Calculated properties

Task: estimate the r2SCAN result for ordered Mg0.75Zn0.25S in No. 215 (remark: signs depend on the cell's orientation).
Answer: linear electro-optic coefficient r41 -0.21 pm/V

Q: What does r2SCAN give for La2Mo2O9 in No. 1 (remark: signs depend on the cell's orientation)?
A: The linear electro-optic coefficient r11 is -6.98 pm/V, the linear electro-optic coefficient r43 is -3.12 pm/V, the linear electro-optic coefficient r31 is -2.59 pm/V, the linear electro-optic coefficient r13 is 2.03 pm/V, the linear electro-optic coefficient r22 is -1.81 pm/V and the linear electro-optic coefficient r42 is 1.72 pm/V.

Q: What does r²SCAN and r²SCAN+U and r²SCAN+U+rVV10 give for NiO2 in No. 186 (remark: signs depend on the cell's orientation)?
A: The linear electro-optic coefficient r51 is 0.34 pm/V, the linear electro-optic coefficient r33 is -0.24 pm/V and the linear electro-optic coefficient r13 is 0.12 pm/V.

Q: What does r2SCAN give for ordered Ge0.25Si0.75O2 in No. 154 (remark: signs depend on the cell's orientation)?
A: The linear electro-optic coefficient r11 is -0.45 pm/V and the linear electro-optic coefficient r41 is -0.15 pm/V.